DFT results

MnFe₂Cl₇ (space group P1̄, #2)
functional: r2SCAN+rVV10
formation energy: -1.31 eV per atom